r²SCAN predicts that intermetallic LaYNi4In2 (Pmm2) has an elastic modulus c11 of 149 GPa, an elastic modulus c12 of 65.7 GPa, an elastic modulus c13 of 76.1 GPa, an elastic modulus c22 of 161 GPa, an elastic modulus c23 of 38.4 GPa and an elastic modulus c33 of 144 GPa.